DFT results

Sr2FeMoO6 (strontium iron molybdenum oxide) [No. 225] was studied in r2SCAN, where its bulk modulus K equals 171 GPa.
Within r²SCAN+rVV10, LiBa2CuN2 (lithium barium copper nitride) [No. 136] is found to have a bulk modulus K of 60 GPa.
Within r2SCAN, Ge3Mg2O8 [No. 212] is found to have a bulk modulus K of 149 GPa.
Mg2V4O9 (magnesium vanadium oxide) [No. 15] was studied in r2SCAN, where its bulk modulus K equals 190 GPa.
SrNiF4 (strontium nickel fluoride) [No. 36] was studied in r²SCAN+U, where its bulk modulus K equals 77 GPa.
LiO3Sb [No. 52] was studied in r2SCAN, where its bulk modulus K equals 116 GPa.
As2Nd3Se [No. 71] was studied in r2SCAN, where its bulk modulus K equals 77 GPa.
Within r²SCAN+rVV10, HgIn4P4S [No. 8] is found to have a bulk modulus K of 67 GPa.
Bi5In2O12 (bismuth indium oxide) [No. 12] was studied in r2SCAN, where its bulk modulus K equals 114 GPa.
Within r2SCAN, C2InZr3 MAX phase is found to have a bulk modulus K of 147 GPa.
Within PBEsol, Mn3CoSi [P213] is found to have a bulk modulus K of 206 GPa.
Sn5W8O22 [P63/m] was studied in r2SCAN, where its bulk modulus K equals 73 GPa.
Fe6Ga5 intermetallic [No. 12] was studied in r2SCAN, where its bulk modulus K equals 136 GPa.
Within r²SCAN+rVV10, stannite Cu2HgSiTe4 [No. 121] is found to have a bulk modulus K of 57 GPa.
YNiC (yttrium nickel carbide) [No. 131] was studied in r2SCAN, where its bulk modulus K equals 144 GPa.
Al2Ga3La3O14Sn [No. 150] was studied in r2SCAN, where its bulk modulus K equals 139 GPa.
HfCrSi (hafnium chromium silicide) [No. 62] was studied in PBEsol, where its bulk modulus K equals 189 GPa.
Within r2SCAN, GdUTe4 (gadolinium uranium telluride) [No. 44] is found to have a bulk modulus K of 47 GPa.
Pr3TbO6 [R-3] was studied in r2SCAN, where its bulk modulus K equals 133 GPa.
CsPt2Se3 (cesium platinum selenide) [No. 166] was studied in r2SCAN, where its bulk modulus K equals 28 GPa.
Sc5P3 [P63/mcm] was studied in r2SCAN, where its bulk modulus K equals 105 GPa.
BaSn2Bi intermetallic [No. 8] was studied in r²SCAN+rVV10, where its bulk modulus K equals 34 GPa.
MnP-type GePd [No. 62] was studied in r2SCAN, where its bulk modulus K equals 137 GPa.
langasite-type Ba3Ga3NbO14Si2 was studied in r2SCAN, where its bulk modulus K equals 99 GPa.
Within r²SCAN+rVV10, Rb2MoO4 (rubidium molybdenum oxide) [No. 12] is found to have a bulk modulus K of 30 GPa.
Within r²SCAN+rVV10, Ba2MnSe3 [Pnma] is found to have a bulk modulus K of 42 GPa.
CsGdCoO3 (cesium gadolinium cobalt oxide) [No. 63] was studied in r²SCAN+U, where its bulk modulus K equals 53 GPa.
Within r2SCAN, Bi12TiO20 (bismuth titanium oxide) [No. 197] is found to have a bulk modulus K of 61 GPa.
Within r2SCAN, Cu3Zr3Te8 [R-3m] is found to have a bulk modulus K of 57 GPa.
Within r2SCAN, Cd2ZnS3 (cadmium zinc sulfide) [No. 44] is found to have a bulk modulus K of 66 GPa.
Sc12Ni6In [Im-3] was studied in r2SCAN, where its bulk modulus K equals 81 GPa.
Within r2SCAN, Sr2Ga3Al intermetallic [No. 187] is found to have a bulk modulus K of 46 GPa.